Computed values

C4TiV3 (No. 221)
functional: r²SCAN
electronic DOS in a window of about ±0.4 eV centered on the Fermi energy: 0.487 states/eV per atom
Voigt–Reuss–Hill shear modulus: 220.8 GPa
Hill Young's modulus E_H: 533.3 GPa
maximum phonon frequency at Γ (simulation cell): 699.8 cm-1
ΔE_mix vs. Fm-3m TiC and Fm-3m VC: 14.53 meV per atom
Poisson's ratio ν_H in the Hill approximation: 0.208

Co2Fe6NiSi3 (No. 44)
functional: HSE12
electronic DOS in a window of about ±0.4 eV centered on the Fermi energy: 0.144 states/eV per atom
spin polarisation near the Fermi level: 49.84 %
maximum spin magnetic moment on a single atom: 3.275 μB

PSnSr (No. 11)
functional: BLYP
remark: doubtful
electronic DOS in a window of about ±0.4 eV centered on the Fermi energy: 0.375 states/eV per atom

half-Heusler MgCuSb (F-43m)
functional: HSE
electronic DOS in a window of about ±0.4 eV centered on the Fermi energy: 0.091 states/eV per atom

MoTa10W (No. 12)
functional: BEEF-vdW
electronic DOS in a window of about ±0.4 eV centered on the Fermi energy: 1.170 states/eV per atom
ΔE_mix vs. P2/m Ta5Mo and P2/m Ta5W: 0.115 meV per atom

HfN6Ti3Zr2 (No. 12)
functional: r²SCAN
electronic DOS in a window of about ±0.4 eV centered on the Fermi energy: 0.387 states/eV per atom
maximum phonon frequency at Γ (simulation cell): 545.1 cm-1
ΔE_mix vs. R-3m HfTiN2 and R-3m ZrTiN2: -0.108 meV per atom

Au4PdSn (No. 2)
functional: HSEsol
electronic DOS in a window of about ±0.4 eV centered on the Fermi energy: 0.271 states/eV per atom

BaLuP2Pd2 (No. 12)
functional: r²SCAN
electronic DOS in a window of about ±0.4 eV centered on the Fermi energy: 0.295 states/eV per atom
maximum phonon frequency at Γ (simulation cell): 319.9 cm-1

HfNTiZr2 (No. 47)
functional: optB86b-vdW
electronic DOS in a window of about ±0.4 eV centered on the Fermi energy: 0.962 states/eV per atom

NiP2 (P21/c)
functional: r²SCAN
electronic DOS in a window of about ±0.4 eV centered on the Fermi energy: 0.206 states/eV per atom
Voigt–Reuss–Hill shear modulus: 81.65 GPa
Hill Young's modulus E_H: 202.8 GPa
ΔE relative to the pyrite structure: 90.96 meV per atom
Poisson's ratio ν_H in the Hill approximation: 0.242
aggregate compressional wave velocity V_P: 7.080 km/s

Ir2RhTa3Zr6 (No. 65), +2.25% biaxial strain in the (100) plane, other dimensions held
functional: HSE
electronic DOS in a window of about ±0.4 eV centered on the Fermi energy: 0.660 states/eV per atom
strain-induced change in total energy: 21.41 meV per atom
average in-plane stress (σ_xx + σ_yy)/2 (tensile > 0): 7.693 GPa

Al2GaIr3Rh3Sc3 (No. 44)
functional: GGA-PBEsol
electronic DOS in a window of about ±0.4 eV centered on the Fermi energy: 0.229 states/eV per atom
Voigt–Reuss–Hill shear modulus: 100.0 GPa
Hill Young's modulus E_H: 256.7 GPa
maximum phonon frequency at Γ (simulation cell): 348.2 cm-1
ΔE_mix vs. F-43m ScIrRhGa and F-43m ScIrRhAl: -0.925 meV per atom
Poisson's ratio ν_H in the Hill approximation: 0.283

AlHf4Pb (No. 97)
functional: DFT-LDA
electronic DOS in a window of about ±0.4 eV centered on the Fermi energy: 0.715 states/eV per atom

CoNiPt2 (No. 12)
functional: GGA-PBEsol
electronic DOS in a window of about ±0.4 eV centered on the Fermi energy: 1.331 states/eV per atom
spin polarisation near the Fermi level: -54.08 %
maximum phonon frequency at Γ (simulation cell): 247.3 cm-1
maximum spin magnetic moment on a single atom: 1.915 μB

RhRu3Sn8 (No. 89), +2% biaxial strain in the (100) plane
functional: mTASK
electronic DOS in a window of about ±0.4 eV centered on the Fermi energy: 0.478 states/eV per atom

Ni10SiSn (No. 12)
functional: AM05
electronic DOS in a window of about ±0.4 eV centered on the Fermi energy: 1.276 states/eV per atom
spin polarisation near the Fermi level: -16.34 %
maximum spin magnetic moment on a single atom: 0.180 μB